- unsupported (100) nanosheet comprising 8 cationic layers of t-ZrO2 (P42/nmc), planes indexed in a 3.6 × 3.6 × 5.2 Å lattice, strained by -3% along both in-plane axes, bare surfaces: HSE06 on r2SCAN+rVV10 geometries (remark: not checked against measurements; the film left that phase as it relaxed, and what it became depends on the search; the k-mesh can miss a band edge) ionisation energy (mean of both faces) 7.11 eV, electron affinity (mean of both faces) 2.41 eV, calculated band gap (counting any surface states) 4.7 eV